| compound | case | method | remark | result |
|---|---|---|---|---|
| transition state for gas-phase oxidative addition of CH₃CH₂I to Rh(CH₂CHCH₂)(CO)₂ to give Rh(CH₂CHCH₂)(C₂H₅)I(CO)₂ | on the singlet potential energy surface | ωB97X-D3(BJ) | - | d(C–I) of the breaking bond 2.56 Å; order of the breaking carbon-iodine bond from Mayer analysis 0.60; d(Rh–C) of the forming bond 2.63 Å; Mayer bond order between the bond-forming Rh and C atoms 0.33; d(Rh–I) of the forming bond 2.76 Å; Mayer bond order between the bond-forming Rh and I atoms 0.56 |
| bimolecular oxidative-addition reaction between RhCl(PF₃)₂(g) and CH₃CH₂I(g) producing Rh(C₂H₅)ClI(PF₃)₂(g) | - | ωB97X-D3(BJ) | - | interatomic distance of the former C–I bond in the product 3.55 Å; C–I Mayer bond order in the product (broken bond) 0.00; d(Rh–C) of the new bond in the product 2.07 Å; Rh-C Mayer BO (bond formed, product) 1.00; d(Rh–I) of the new bond in the product 2.60 Å; Rh-I Mayer BO (bond formed, product) 0.92 |
| entrance-channel complex of the gas-phase RhCl(PF₃) + CH₃CH₂I → Rh(C₂H₅)ClI(PF₃) oxidative addition | S = 1 | ωB97X-D3(BJ) | - | carbon–iodine distance for the bond that the reaction cleaves 2.14 Å; MBO of the C–I bond that breaks in the reaction 0.99; r(Rh–C) for the bond made in the reaction 3.73 Å; bond order (Mayer) of the Rh–C bond formed on going from reactants to products 0.00; r(Rh–I) for the bond made in the reaction 2.74 Å; bond order (Mayer) of the Rh–I bond formed on going from reactants to products 0.51 |
| transition state for gas-phase oxidative addition of CH₃CH₂I to CuCl to give Cu(C₂H₅)ClI | along the triplet reaction path | ωB97X-D3(BJ) | - | d(C–I) of the breaking bond 2.29 Å; order of the breaking carbon-iodine bond from Mayer analysis 0.72; d(Cu–C) of the forming bond 4.35 Å; Mayer bond order between the bond-forming Cu and C atoms 0.13; d(Cu–I) of the forming bond 2.49 Å; Mayer bond order between the bond-forming Cu and I atoms 0.96 |
| the gas-phase oxidative addition Ir(acac)(CO)2 + CH3CH2I → Ir(C2H5)(acac)I(CO)2 | acac: acetylacetonate | ωB97X-D3(BJ) | the path may end in a higher isomer of the product | interatomic distance of the former C–I bond in the product 4.82 Å; C–I Mayer bond order in the product (broken bond) 0.16; d(Ir–C) of the new bond in the product 2.10 Å; Ir-C Mayer BO (bond formed, product) 0.82; d(Ir–I) of the new bond in the product 2.73 Å; Ir-I Mayer BO (bond formed, product) 0.65 |
| gas-phase oxidative addition Ru(PhEt) + CH3CH2I → Ru(C2H5)(PhEt)I | PhEt: ethylbenzene | ωB97X-D3(BJ) | - | interatomic distance of the former C–I bond in the product 3.28 Å; C–I Mayer bond order in the product (broken bond) 0.00; d(Ru–C) of the new bond in the product 2.05 Å; Ru-C Mayer BO (bond formed, product) 0.92; d(Ru–I) of the new bond in the product 2.66 Å; Ru-I Mayer BO (bond formed, product) 0.85 |
| reactant complex of the gas-phase oxidative addition Ru(tmm)(CO)2 + CH3CH2I → Ru(C2H5)(tmm)I(CO)2 | singlet; tmm: trimethylenemethane | ωB97X-D3(BJ) | - | carbon–iodine distance for the bond that the reaction cleaves 2.13 Å; MBO of the C–I bond that breaks in the reaction 1.00; r(Ru–C) for the bond made in the reaction 3.77 Å; bond order (Mayer) of the Ru–C bond formed on going from reactants to products 0.00; r(Ru–I) for the bond made in the reaction 2.66 Å; bond order (Mayer) of the Ru–I bond formed on going from reactants to products 0.57 |
| gaseous CI4⁻ | doublet, anion of: tetraiodomethane | ωB97X-D3(BJ) | - | carbon–iodine distance (centre to ligand) 2.230 Å; bond angle ∠(I–C–I) 109 degrees |
| entrance-channel complex of the gas-phase RhCl(CO)₂ + CH₃CH₂I → Rh(C₂H₅)ClI(CO)₂ oxidative addition | spin singlet | ωB97X-D3(BJ) | - | carbon–iodine distance for the bond that the reaction cleaves 2.13 Å; MBO of the C–I bond that breaks in the reaction 1.00; r(Rh–C) for the bond made in the reaction 3.80 Å; bond order (Mayer) of the Rh–C bond formed on going from reactants to products 0.00; r(Rh–I) for the bond made in the reaction 2.66 Å; bond order (Mayer) of the Rh–I bond formed on going from reactants to products 0.52 |
| gas-phase oxidative addition Ir(MeCp) + CH3CH2I → Ir(C2H5)(MeCp)I | - | ωB97X-D3(BJ) | - | interatomic distance of the former C–I bond in the product 3.28 Å; C–I Mayer bond order in the product (broken bond) 0.02; d(Ir–C) of the new bond in the product 2.06 Å; Ir-C Mayer BO (bond formed, product) 0.92; d(Ir–I) of the new bond in the product 2.57 Å; Ir-I Mayer BO (bond formed, product) 0.92 |
| transition state of the gas-phase oxidative addition CoCp(CO) + CH3CH2I → Co(C2H5)CpI(CO) | along the triplet reaction path | ωB97X-D3(BJ) | - | d(C–I) of the breaking bond 2.49 Å; order of the breaking carbon-iodine bond from Mayer analysis 0.51; d(Co–C) of the forming bond 2.02 Å; Mayer bond order between the bond-forming Co and C atoms 0.63; d(Co–I) of the forming bond 2.61 Å; Mayer bond order between the bond-forming Co and I atoms 0.67 |
| the transition state of the gas-phase oxidative addition Mo(CH2CHCH2)Cp(CO) + CH3CH2I → Mo(CH2CHCH2)(C2H5)CpI(CO) | singlet path | ωB97X-D3(BJ) | - | d(C–I) of the breaking bond 2.47 Å; order of the breaking carbon-iodine bond from Mayer analysis 0.60; d(Mo–C) of the forming bond 2.87 Å; Mayer bond order between the bond-forming Mo and C atoms 0.33; d(Mo–I) of the forming bond 2.83 Å; Mayer bond order between the bond-forming Mo and I atoms 0.70 |
| entrance-channel complex of the gas-phase CuCl + CH₃CH₂I → Cu(C₂H₅)ClI oxidative addition | spin singlet | ωB97X-D3(BJ) | - | carbon–iodine distance for the bond that the reaction cleaves 2.14 Å; MBO of the C–I bond that breaks in the reaction 0.99; r(Cu–C) for the bond made in the reaction 3.38 Å; bond order (Mayer) of the Cu–C bond formed on going from reactants to products 0.00; r(Cu–I) for the bond made in the reaction 2.45 Å; bond order (Mayer) of the Cu–I bond formed on going from reactants to products 0.65 |
| bimolecular oxidative-addition reaction between Co(CO)₂(NO)(g) and CH₃CH₂I(g) producing Co(C₂H₅)I(CO)₂(NO)(g) | - | ωB97X-D3(BJ) | - | length of the reacting C–I bond in the second reactant 2.13 Å; Mayer bond order of the reacting C-I bond in the second reactant 1.03; Hirshfeld charge of the reacting C atom in the second reactant -0.08 e |
| gas-phase oxidative addition Ru(tmm)(CO)2 + CH3CH2I → Ru(C2H5)(tmm)I(CO)2 | tmm: trimethylenemethane | ωB97X-D3(BJ) | a species has a lower, rearranged form | interatomic distance of the former C–I bond in the product 4.59 Å; C–I Mayer bond order in the product (broken bond) 0.00; d(Ru–C) of the new bond in the product 2.23 Å; Ru-C Mayer BO (bond formed, product) 0.85; d(Ru–I) of the new bond in the product 2.71 Å; Ru-I Mayer BO (bond formed, product) 0.89 |
| transition state of the gas-phase oxidative addition Ru(tmm)(CO)2 + CH3CH2I → Ru(C2H5)(tmm)I(CO)2 | singlet path; tmm: trimethylenemethane | ωB97X-D3(BJ) | - | d(C–I) of the breaking bond 2.61 Å; order of the breaking carbon-iodine bond from Mayer analysis 0.53; d(Ru–C) of the forming bond 2.70 Å; Mayer bond order between the bond-forming Ru and C atoms 0.34; d(Ru–I) of the forming bond 2.75 Å; Mayer bond order between the bond-forming Ru and I atoms 0.60 |
| gaseous CI3⁺ | singlet, cation of: triiodomethyl radical | ωB97X-D3(BJ) | - | carbon–iodine distance (centre to ligand) 2.001 Å; bond angle ∠(I–C–I) 120 degrees |